Q: What does r2SCAN give for ScVO₃ (Pnma, #62)?
A: The formation energy is -3.23 eV per atom.

Q: What does r2SCAN give for the (101) surface of PdSe (P42/mmc) (12.7 Å film)?
A: The average nearest-neighbor distance ⟨dNN⟩ is 2.412 Å, the film thickness t from the outermost nuclear positions is 10.88 Å and the min. internuclear distance is 2.360 Å.

Task: estimate the HSE06 result for a (010) film of Ca₂PbSnO₆ (about 12 Å thick (on the ordered crystal's own axes), with S for the outermost O).
Answer: E_vac − E_CBM 5.40 eV

Q: What does mBEEF give for the (001) surface of Pt2Ag (P21/m) (8.3 Å film)?
A: The density of states N(E) averaged over approximately EF ± 0.2 eV is 1.029 states/eV per atom.

Task: estimate the MACE-MPA-0 (machine-learned potential) result for Y4SiAs2Se (I-4m2).
Answer: bulk modulus 71 GPa

Q: What does PBEsol give for a Sn-on-Ga substitution in ordered LaIn₀.₅Ga₀.₅ (P4/mmm, #123) (1 in 8)?
A: The density of states N(E) averaged over approximately EF ± 0.4 eV is 0.702 states/eV per atom.

Task: estimate the PBEsol result for a (100) film of MnCo4Ni4 (about 11 Å thick (on the ordered crystal's own axes)).
Answer: unit-cell edge length a 3.476 Å, unit-cell parameter b 7.407 Å, average nearest-neighbor distance ⟨dNN⟩ 2.391 Å and thickness d from the bottommost to the topmost atom 9.720 Å

Q: What does EAM (force field) give for the (010) Ta₃Mo surface (Immm, #71) (4.6 Å film)?
A: The surface energy γ is 2.07 J m⁻².

Task: estimate the HISS result for a (010) film of ordered GaP₀.₅As₀.₅ (about 14 Å thick ({11-20} on the underlying hexagonal axes), with Sb for the outermost As).
Answer: valence band maximum below the vacuum level 5.41 eV

Q: What does HSE06 give for a Cd-on-Mn substitution in Sr₃MnN₃ (Cmcm, #63) (1 in 4)?
A: The net magnetic moment of the simulation cell (spin only) is 3 Bohr magnetons and the maximum atom-resolved spin moment is 1.842 Bohr magnetons.

Task: estimate the HLE16 result for neutral Cu in an interstitial position in RbGaF₃ (P1, #1) (30-atom cell).
Answer: net magnetic moment of the simulation cell (spin only) 0.996 Bohr magnetons and maximum atom-resolved spin moment 0.265 Bohr magnetons

Task: estimate the r2SCAN-L result for O substituting for F (2-fold site) in AgBF5 (P4/n) (5% O).
Answer: density of states N(E) averaged over approximately EF ± 0.4 eV 0.274 states/eV per atom

Task: estimate the HSE06 result for a neutral Al vacancy defect (next to 8 Ag and 4 Al) in Ag₅Al₃ (Cm, #8) (32-atom cell).
Answer: density of states N(E) averaged over approximately EF ± 0.4 eV 0.236 states/eV per atom

Q: What does r2SCAN give for a neutral Sr vacancy defect (5-fold site) in Sr₅Ga₅Bi (P-6m2, #187) (33-atom cell)?
A: The average nearest-neighbor outward relaxation at the defect site is 0.004 Å and the max. displacement of host atoms is 0.334 Å.

Q: What does rev-vdW-DF2 give for a (100) film of CaAuGa (about 8 Å thick (on the ordered crystal's own axes))?
A: The WF is 3.03 eV.

Q: What does HSE06+D3(BJ) give for a sheet of Hf₂TiSnS₈ (C2/m, #12) (1 layer)?
A: The theoretical bandgap energy is 1.45 eV.